DFT results

La3AsTe3 (P21/m, #11), (0 0 1) face by r2SCAN (remark: on (001), O next to La, H to Te) => adsorption energy ΔE_ads of H2O dissociated into neighboring fragments, calculated with r2SCAN -0.93 eV
Zn2Ca3P4 (C2/m, #12) by r2SCAN => volume per atom 20 Å3/atom
antiperovskite Ni3MgC, (1 1 0) face, treated as non-magnetic by PBEsol => surface energy γ 2.2 J/m2
HfMgSc2 (Pmm2, #25) by r2SCAN+rVV10 (remark: the magnetic order is undecided) => largest atomic magnetic moment 0.52 μB, μ0M 0.04 T, absolute DOS spin polarization at EF 12 %, energetic preference for ferromagnetism over the lowest-lying alternative ordering -4 meV per magnetic atom
WInO4 (P-1, #2) by PBEsol => mass density 8.42 g/cm^3, decomposition energy ΔEd (compound minus competing phases) 72 meV atom⁻¹
AlZn2AgSe4 (I-4, #82) by HSE06 => theoretical bandgap 2.1 eV
HfZn (Pm-3m), (310) surface by r2SCAN => surface energy γ 2.1 J/m2
Ga2Li3 (R-3m, #166), (11-20) face by r2SCAN (remark: on (11−20), next to Ga and Li) => Ea(H2(g) dissociative adsorption, r2SCAN) 0.529 eV, r2SCAN saddle-point energy for H2 dissociation 0.53 eV, adsorption energy ΔE_ads of H2 dissociated into neighboring fragments, calculated with r2SCAN -0.75 eV
RhAsSe (P213, #198) by HSE06 => theoretical bandgap 1.5 eV
Zn3Rb2S4 (Ibam, #72) by r2SCAN => ε_elec from r2SCAN 4.20
orthorhombic PdGe, F in an interstitial position (F_i) by r2SCAN => effective volume of one added fluorine atom 17.6 Å3, net spin moment change of the simulation cell after inserting one fluorine atom 0.00 μB
Ba5Sb2O2 (Ima2, #46) by r2SCAN => mass density 5.04 g/cm^3, decomposition energy ΔEd (compound minus competing phases) 27 meV atom⁻¹, cohesive energy Ec 4.31 eV per atom